DFT results

* TiCuAl in I4mm: LDA (remark: without LO-TO splitting) top zone-centre optical mode 313 cm⁻¹
* B2 AuZn in Pm-3m, at a pressure of 5 GPa: r2SCAN (remark: without LO-TO splitting) top zone-centre optical mode 151 cm⁻¹